First-principles data

1. β-Ga2O3 (C2/m), Zn on Ga's site next to interstitial H, in its lowest form at each charge: DD-r2SCAN (remark: not checked against measurements) transition level above valence band (+1/0) 1.38 eV, pressure coefficient of the transition level's height above the valence band (+1/0) -11 meV/GPa, pressure coefficient of the transition level's depth below the conduction band (+1/0) 56 meV/GPa
2. α-quartz GeO<sub>2</sub>, Li-on-Ge substitution: r2SCAN with HSE06 band edges (remark: an unsure finite-size correction; the host's gap may be too narrow; the carriers probably lie mostly on the host's atoms) transition level above valence band (-2/-3) 4.32 eV, transition level below conduction band (-2/-3) 1.16 eV